Calculated properties

Q: What does r²SCAN give for Pt4U2CaBa in P2/c?
A: The bulk modulus B is 64 GPa.

Task: estimate the HSE06+D3 result for GaBiF8 in P-1.
Answer: formation energy per atom -2.2 eV atom⁻¹

Q: What does HSE give for Na2Ge2Se5 in Pna21?
A: The theoretical band gap is 2.4 eV.

Task: estimate the GGA-PBEsol result for hexagonal C40 titanium disilicide.
Answer: elastic shear modulus 124 GPa and Young's modulus 293 GPa
Experiment gives TiSi2 (Fddd) a shear modulus of 115 GPa. Experiment gives TiSi2 (orthorhombic, Fddd) a Young's modulus of 255.6 GPa.